Calculated properties

At the PET-MAD-S 1.6 (machine-learned potential) level, the (100) face of Y$_5$SiSe$_5$ [C2/m] (12.1 Å thick layer) shows a surface energy of 1.21 J/m2.
At the PET-OMat-S (machine-learned potential) level, the (001) surface of Tl2HgSiTe4 [I-42m] (14.0 Å film) shows a surface energy of 0.38 J/m2.